DFT results

According to r²SCAN, the (110) surface of kesterite Ag2ZnGeS4 (I-4) (ending in half a plane of AgZn over S) has an average surface stress (fxx + fyy)/2 (positive in tension) of 0.0 N/m.